Computed values

Within r2SCAN+rVV10, a Mg monomer on the bare TiN(111) surface with Ti termination (not reacted with the substrate) (remark: this method missed its lab check; the slab's magnetism may be an artefact) is found to have an energy released on adsorbing a free atom from vacuum (positive if exothermic) of 2.19 eV.

Within r2SCAN+rVV10, a single Bi adatom supported on a MoS₂ monolayer sheet (not reacted with the substrate) (remark: this method missed its lab check) is found to have an energy released on adsorbing a free atom from vacuum (positive if exothermic) of 0.32 eV.

a single Au adatom on Si(111), with one CH3 on each top Si atom (not reacted with the substrate) was studied in DFT-PBEsol (remark: the same calculation in r2SCAN+rVV10 missed its lab check; may include a change of the surface itself), where its energy released on adsorbing a free atom from vacuum (positive if exothermic) equals 0.48 eV.

an isolated Ni atom adsorbed on the bare Ta termination of θ-TaN(0001) (not reacted with the substrate) was studied in DFT-PBEsol (remark: the same calculation in r2SCAN+rVV10 missed its lab check), where its energy released on adsorbing a free atom from vacuum (positive if exothermic) equals 5.66 eV.

Within rev-vdW-DF2, a single Ta adatom on α-cristobalite SiO2(101) with 4.9 F per nm² (not reacted with the substrate) (remark: the same calculation in r2SCAN+rVV10 missed its lab check; rests on an intact structure that is metastable against reacting with the surface) is found to have an energy released on adsorbing a free atom from vacuum (positive if exothermic) of 0.18 eV.